Simulation summary

## reidite (zirconium(IV) silicate), S atom occupying an O lattice site (S$_{\mathrm{O}}$), sublattice concentration 1/16
r2SCAN results
substitution energy: 5.60 eV